gas-phase electron-impact dissociative ionization e + AsCl<sub>2</sub> → AsCl⁺ + Cl + 2e; r2SCAN-D4//ωB97X-D3(BJ) (remark: not checked against measurements); thermochemical threshold energy at 0 K 12.29 eV
dissociative ionization of gaseous Ir(CO)(NH<sub>3</sub>) by electron impact to give Ir(CO) + NH<sub>3</sub>⁺ + 2 e⁻; PBE0-D3(BJ)//ωB97X-D3(BJ) (remark: not checked against measurements); thermochemical threshold energy at 0 K 11.81 eV
gas-phase dissociative electron attachment e⁻ + AlH2Me → AlHMe + H⁻; PBE0-D3(BJ)//ωB97X-D3(BJ) (remark: not checked against measurements); thermochemical threshold energy at 0 K 2.81 eV
gas-phase dissociative ionization e⁻ + GaMe2(SH) → GaMe2⁺ + SH + 2 e⁻; r2SCAN-D4//ωB97X-D3(BJ) (remark: not checked against measurements); thermochemical threshold energy at 0 K 9.75 eV
the gas-phase dissociative electron attachment e⁻ + Ru(NMe2)3 → Ru(NMe2)2 + NMe2⁻; r2SCAN-D4//ωB97X-D3(BJ) (remark: not checked against measurements); thermochemical threshold energy at 0 K 2.56 eV
gas-phase dissociative ionization e⁻ + TaCl3(OEt) → TaCl3⁺ + OEt + 2 e⁻; B2GP-PLYP-D3(BJ)//ωB97X-D3(BJ) (remark: not checked against measurements; a structure keeps a stray imaginary mode); thermochemical threshold energy at 0 K 12.17 eV
gas-phase dissociative ionization e⁻ + SiMe2(tBu) → SiMe2⁺ + tBu + 2 e⁻; CCSD(T)//ωB97X-D3(BJ) (remark: not checked against measurements); thermochemical threshold energy at 0 K 10.16 eV
gas-phase dissociative electron attachment e⁻ + pyrrolidine → NC4H8 + H⁻; r2SCAN-D4//ωB97X-D3(BJ) (remark: not checked against measurements); thermochemical threshold energy at 0 K 2.90 eV
the gas-phase dissociative electron attachment e⁻ + GeH2F2 → GeHF2⁻ + H; ωB97M-V//ωB97X-D3(BJ) (remark: not checked against measurements); thermochemical threshold energy at 0 K 0.83 eV
dissociative electron ionisation of an isolated Al(SiCl<sub>3</sub>)Cl<sub>2</sub> molecule giving neutral Al(SiCl<sub>3</sub>)Cl, Cl⁺ and 2 outgoing electrons; PBE0-D3(BJ)//ωB97X-D3(BJ) (remark: not checked against measurements); thermochemical threshold energy at 0 K 17.77 eV
gas-phase dissociative electron attachment e⁻ + Rh(C5Me5) → Rh⁻ + C5Me5; ωB97M-V//ωB97X-D3(BJ) (remark: not checked against measurements; an atom's spin-orbit lowering may be too small); thermochemical threshold energy at 0 K 2.05 eV
the gas-phase dissociative ionization e⁻ + CF2=CH → C2HF + F⁺ + 2 e⁻, parent molecule: 2,2-difluorovinyl radical; B2GP-PLYP-D3(BJ)//ωB97X-D3(BJ) (remark: not checked against measurements); thermochemical threshold energy at 0 K 19.98 eV